Within transition-state theory on rev-vdW-DF2//r²SCAN+rVV10, the reaction [C4H9S]* + ZrCp(NMe2)3 → NMe2* + [C4H9S]Zr(C5H5)(NMe2)2 (ZrCp(NMe2)3 = (cyclopentadienyl)tris(dimethylamido)zirconium) at a full inhibitor layer of butanethiol (bound by BuSH → C4H9S* + ½ H2; 5.6 per nm²), less one molecule per cell, on bare TiN(100) surface (A = 1.78 nm², P = 10 Pa) (remark: not checked against measurements; from a constrained structure, not a true saddle; the reference layer relaxed to a lower form; with estimated vibrations) is found to have a log10 of the probability of reaction per gas-surface collision at 250 °C of -54.1.